DFT results

Formula & Symmetry & System & Theory & Remark & Result \\
\hline
sapphire (aluminum oxide) & - & Cu interstitial complexed with Al-site La (Cu$_{\mathrm{i}}$–La$_{\mathrm{Al}}$) & r2SCAN & - & metastable transition level above valence band (+1/0) 6.32 eV \\
m-hafnia & - & N interstitial complexed with O-site S (N$_{\mathrm{i}}$–S$_{\mathrm{O}}$) & r2SCAN & S_O–N_i(+3) can rearrange into a lower defect; S_O–N_i can rearrange into a lower defect; a level of S_O–N_i may be missing & metastable transition level above valence band (+4/+3) 0.37 eV; metastable transition level above valence band (+3/+2) 1.18 eV \\
alpha-quartz GeO2 & P3121 & P on Ge's site next to Si on Ge's site & HSE06 & P_Ge–Si_Ge(-1) has rearranged away from the named sites; the host may rearrange around P_Ge–Si_Ge(-1) & metastable transition level above valence band (0/-1) 4.91 eV; metastable transition level below conduction band (0/-1) 0.56 eV \\
zinc-blende gallium(III) arsenide & F$\bar{4}$3m, No. 216 & As vacancy complexed with Ga-site Be (V$_{\mathrm{As}}$–Be$_{\mathrm{Ga}}$) & HSE06 & - & metastable transition level above valence band (+2/+1) 0.53 eV; metastable transition level below conduction band (+2/+1) 0.82 eV; metastable transition level above valence band (+1/0) 0.10 eV; metastable transition level below conduction band (+1/0) 1.25 eV; metastable transition level above valence band (0/-1) 1.15 eV; metastable transition level below conduction band (0/-1) 0.20 eV \\
monoclinic zirconium dioxide & - & Zr-site Ti complexed with Zr-site Ca (Ti$_{\mathrm{Zr}}$–Ca$_{\mathrm{Zr}}$) & HSE06 & the host may rearrange around Ca_Zr–Ti_Zr(0) & metastable transition level above valence band (0/-1) 1.63 eV; metastable transition level below conduction band (0/-1) 3.58 eV \\
InGaZnO4 & P2/m & Si on Ga's site next to a vacancy of Zn, an ordered alloy & HSE06 & - & metastable transition level above valence band (+1/0) 0.92 eV; metastable transition level below conduction band (+1/0) 2.06 eV; metastable transition level above valence band (0/-1) 0.90 eV; metastable transition level below conduction band (0/-1) 2.08 eV \\
cubic indium(III) oxide & - & H interstitial complexed with an In vacancy (H$_{\mathrm{i}}$–V$_{\mathrm{In}}$) & r2SCAN & - & metastable transition level above valence band (0/-1) 0.78 eV; metastable transition level above valence band (-1/-2) 0.93 eV \\
β-silicon nitride & P6$_3$/m, No. 176 & H interstitial complexed with Si-site C (H$_{\mathrm{i}}$–C$_{\mathrm{Si}}$) & HSE06 & - & metastable transition level above valence band (+1/0) 2.96 eV; metastable transition level below conduction band (+1/0) 2.82 eV; metastable transition level above valence band (0/-1) 2.80 eV; metastable transition level below conduction band (0/-1) 2.97 eV; metastable transition level above valence band (-1/-2) 4.92 eV; metastable transition level below conduction band (-1/-2) 0.86 eV \\
HfZrO$_4$ (HZO) & Pc, No. 7 & Zr vacancy complexed with Hf-site Si (V$_{\mathrm{Zr}}$–Si$_{\mathrm{Hf}}$), ordered mixed crystal & HSE06 & Si_Hf–v_Zr(-4) may not be converged; Si_Hf–v_Zr can rearrange into a lower defect & metastable transition level above valence band (-3/-4) 1.51 eV; metastable transition level below conduction band (-3/-4) 4.07 eV \\
hexagonal gallium(III) nitride & - & H interstitial complexed with Ga-site Sn (H$_{\mathrm{i}}$–Sn$_{\mathrm{Ga}}$) & r2SCAN & - & metastable transition level above valence band (+2/+1) 1.94 eV; metastable transition level above valence band (+1/0) 1.04 eV \\
4H-silicon carbide & - & C vacancy complexed with C-site P (V$_{\mathrm{C}}$–P$_{\mathrm{C}}$) & HSE06 & - & metastable transition level above valence band (+1/0) 2.28 eV; metastable transition level below conduction band (+1/0) 0.86 eV; metastable transition level above valence band (0/-1) 2.21 eV; metastable transition level below conduction band (0/-1) 0.93 eV \\
zinc-blende gallium(III) phosphide & F$\bar{4}$3m, No. 216 & H interstitial complexed with P-site Te (H$_{\mathrm{i}}$–Te$_{\mathrm{P}}$) & r2SCAN & - & metastable transition level above valence band (+1/0) -0.12 eV \\
zinc-blende indium(III) phosphide & F$\bar{4}$3m, No. 216 & P vacancy complexed with P-site N (V$_{\mathrm{P}}$–N$_{\mathrm{P}}$) & r2SCAN & - & metastable transition level above valence band (+3/+2) 0.15 eV; metastable transition level above valence band (+2/+1) -0.19 eV; metastable transition level above valence band (+1/0) 0.76 eV; metastable transition level above valence band (0/-1) 0.68 eV \\
alpha-quartz silicon dioxide & P3$_2$21, No. 154 & K interstitial complexed with Si-site Hf (K$_{\mathrm{i}}$–Hf$_{\mathrm{Si}}$) & HSE06 & the host may rearrange around Hf_Si–K_i(0); the host may rearrange around Hf_Si–K_i(-1) & metastable transition level above valence band (0/-1) 5.92 eV; metastable transition level below conduction band (0/-1) 1.86 eV \\
cubic scandia & Ia$\bar{3}$, No. 206 & Sc-site Si (Si$_{\mathrm{Sc}}$) & HSE06 & - & metastable transition level above valence band (+1/0) 5.36 eV; metastable transition level below conduction band (+1/0) 0.34 eV; metastable transition level above valence band (0/-1) 4.81 eV; metastable transition level below conduction band (0/-1) 0.89 eV \\
β-Ga2O3 & C2/m & vacancy of O next to interstitial H & r2SCAN & - & metastable transition level above valence band (+3/+2) 1.99 eV \\